At the r²SCAN level, Pd3Al2 in I4/mmm shows a magnetic moment of 0.00 μB/atom.

At the r²SCAN level, ZrReGe in P-62m shows a magnetic moment of 0.00 μB/atom.

At the r²SCAN level, HgCd4S5 in I-4m2 shows a magnetic moment of 0.00 μB/atom.

At the r2SCAN+rVV10 level, SrYF5 in C2/c shows a magnetic moment of 0.00 μB/atom.

According to r2SCAN+rVV10, Bi4Te3S3 in R3m has a magnetic moment of 0.00 μB/atom.

At the r²SCAN level, V2MoRu in Fm-3m shows a magnetic moment of 0.00 μB/atom.

At the r²SCAN level, ScAg5 in C2/m shows a magnetic moment of 0.00 μB/atom.

At the DFT-LDA level, MnP-type CrP shows a magnetic moment of 0.00 μB/atom.